Simulation summary

[MACE-MPA-0 (machine-learned potential)] Mn₂GeBr₆ (space group P3̄1c, trigonal) (remark: doubtful: it includes the strain energy of another functional's geometry): relative energy vs. the P3̄1m ordering with 67% heteroatomic pairs = 1.558 meV/atom